First-principles data

* Rb2CaCl2I2 (I4/mmm), at 3 GPa: HSE06+BSE refractive index at 589 nm with excitons 1.954